crystal & symmetry & case & theory & remark & result \\
\hline
C22H18Cl2N2Pd & P-1 & at 6 GPa & r2SCAN+D3(BJ) & - & lowest Γ-point phonon frequency excluding acoustic modes (imaginary reported as negative) 73.66 cm^-1 \\
SrMg2Au2Pb2 & R-3m & - & PET-MAD-S 1.6 (machine-learned potential) & - & lowest Γ-point phonon frequency excluding acoustic modes (imaginary reported as negative) 28.19 cm^-1 \\
Fe2Pd3Ni3 & Pmmm & - & MACE-MPA-0 (machine-learned potential) & - & lowest Γ-point phonon frequency excluding acoustic modes (imaginary reported as negative) 111.2 cm^-1 \\
Sr2Ir & I4/mcm & - & PET-OMAD-S (machine-learned potential) & - & lowest Γ-point phonon frequency excluding acoustic modes (imaginary reported as negative) -61.83 cm^-1 \\
MgIn2HfO6 & R-3 & - & SevenNet-l3i5 (machine-learned potential) & - & lowest Γ-point phonon frequency excluding acoustic modes (imaginary reported as negative) 115.1 cm^-1 \\
Cu3TeO3F3 & R3 & - & PBEsol & - & lowest Γ-point phonon frequency excluding acoustic modes (imaginary reported as negative) 52.73 cm^-1 \\
TaRuGe & P-6m2 & - & WC & - & lowest Γ-point phonon frequency excluding acoustic modes (imaginary reported as negative) 114.4 cm^-1 \\
Sm2NiZnO6 & C2/m & - & PET-OMat-S (machine-learned potential) & - & lowest Γ-point phonon frequency excluding acoustic modes (imaginary reported as negative) 91.97 cm^-1 \\
In3AlP2Sb2 & Amm2 & - & PBEsol & - & lowest Γ-point phonon frequency excluding acoustic modes (imaginary reported as negative) 33.21 cm^-1 \\
Ta3PdNi2 & P4/mmm & - & MACE-MPA-0 (machine-learned potential) & - & lowest Γ-point phonon frequency excluding acoustic modes (imaginary reported as negative) 62.62 cm^-1 \\
Fr4CaP2 & R-3m & - & PET-MAD-S 1.6 (machine-learned potential) & - & lowest Γ-point phonon frequency excluding acoustic modes (imaginary reported as negative) 30.64 cm^-1 \\
Sr2CuAuO4 & C2/m & - & SevenNet-l3i5 (machine-learned potential) & - & lowest Γ-point phonon frequency excluding acoustic modes (imaginary reported as negative) 59.51 cm^-1 \\
Cs2BiSbO4 & C2 & - & PBEsol & - & lowest Γ-point phonon frequency excluding acoustic modes (imaginary reported as negative) 39.94 cm^-1; one-third of the trace of the high-frequency dielectric tensor 3.871; isotropically averaged refractive index n(λ → ∞) 1.967 \\
gallium tantalate & P1 & - & PET-MAD-S 1.6+D3(BJ) (machine-learned potential) & - & lowest Γ-point phonon frequency excluding acoustic modes (imaginary reported as negative) 73.98 cm^-1 \\
HfTiNbGe & P4mm & - & PET-MAD-S 1.6 (machine-learned potential) & - & lowest Γ-point phonon frequency excluding acoustic modes (imaginary reported as negative) 119.3 cm^-1 \\
BaNiPb3 & I4mm & - & PBEsol & - & lowest Γ-point phonon frequency excluding acoustic modes (imaginary reported as negative) 54.93 cm^-1 \\
SPF3 & Pnma & - & SevenNet-0+D3(BJ) (machine-learned potential) & doubtful: it relaxed to a cell whose proportions differ from the given one's by over 8% & lowest Γ-point phonon frequency excluding acoustic modes (imaginary reported as negative) 33.35 cm^-1 \\
ScPb2TaO6 & I4/m & - & MACE-MPA-0+D3(BJ) (machine-learned potential) & - & lowest Γ-point phonon frequency excluding acoustic modes (imaginary reported as negative) -59.32 cm^-1 \\
ordered Hf0.5Zr0.5B & P4/mmm & - & r²SCAN & - & lowest Γ-point phonon frequency excluding acoustic modes (imaginary reported as negative) 145.5 cm^-1 \\
CuNbSe3 & R-3 & - & MACE-MPA-0 (machine-learned potential) & - & lowest Γ-point phonon frequency excluding acoustic modes (imaginary reported as negative) 18.13 cm^-1 \\
Fe3TlCd2 & P4/mmm & - & LDA & - & lowest Γ-point phonon frequency excluding acoustic modes (imaginary reported as negative) 58.40 cm^-1 \\
K2PbSnGeTe4 & Cm & - & PET-MAD-S 1.6 (machine-learned potential) & - & lowest Γ-point phonon frequency excluding acoustic modes (imaginary reported as negative) 41.83 cm^-1 \\
Ba2UZnO6 & Fm-3m & +3% biaxial strain in the (001) plane & PBEsol & - & lowest Γ-point phonon frequency excluding acoustic modes (imaginary reported as negative) -86.10 cm^-1; one-third of the trace of the high-frequency dielectric tensor 4.883; isotropically averaged refractive index n(λ → ∞) 2.210 \\
La2In2Ge & Cmcm & - & MACE-MPA-0 (machine-learned potential) & - & lowest Γ-point phonon frequency excluding acoustic modes (imaginary reported as negative) -35.25 cm^-1 \\
Ti3MoCu3 & R3m & - & EAM (force field) & - & lowest Γ-point phonon frequency excluding acoustic modes (imaginary reported as negative) 43.33 cm^-1 \\
CaCoNiSi2 & I-4m2 & - & PET-OMat-S (machine-learned potential) & - & lowest Γ-point phonon frequency excluding acoustic modes (imaginary reported as negative) 186.6 cm^-1 \\
CBrAs & R3m & - & MACE-MPA-0+D3(BJ) (machine-learned potential) & - & lowest Γ-point phonon frequency excluding acoustic modes (imaginary reported as negative) 33.40 cm^-1 \\
YScTl2Se4 & P2/m & - & PET-OMat-S (machine-learned potential) & - & lowest Γ-point phonon frequency excluding acoustic modes (imaginary reported as negative) 20.91 cm^-1 \\
TaPtCu2 & Pmmn & - & EAM (force field) & - & lowest Γ-point phonon frequency excluding acoustic modes (imaginary reported as negative) 70.34 cm^-1 \\
PtCuAl6 & P4/mmm & - & PET-OMat-S (machine-learned potential) & - & lowest Γ-point phonon frequency excluding acoustic modes (imaginary reported as negative) 75.41 cm^-1 \\
Ca2MgPd4Al3 & P-4m2 & - & MACE-MPA-0 (machine-learned potential) & - & lowest Γ-point phonon frequency excluding acoustic modes (imaginary reported as negative) 54.00 cm^-1 \\
K3SeO4F & P-43m & - & PET-OMat-S (machine-learned potential) & - & lowest Γ-point phonon frequency excluding acoustic modes (imaginary reported as negative) 73.51 cm^-1 \\